formula & space group & method & remark & result \\
\hline
MgAg2SiSSe3 & No. 8 & PBEsol & doubtful & directionally averaged hole effective mass (harmonic mean) 0.728 m_0 \\
HgAlTeBr & No. 156 & PBEsol & - & directionally averaged hole effective mass (harmonic mean) 0.850 m_0; Voigt–Reuss–Hill shear modulus 7.46 GPa; E_Hill 18.85 GPa; Voigt-Reuss-Hill Poisson ratio ν_VRH 0.262; longitudinal sound velocity v_l (polycrystalline) 2.068 km/s \\